Simulation summary

chalcopyrite cadmium germanium arsenide, -3% uniaxial strain along [110]
functional: PBEsol
strain-induced change in total energy: 5.686 meV atom⁻¹
axial stress under uniaxial loading (tensile positive): -2.416 GPa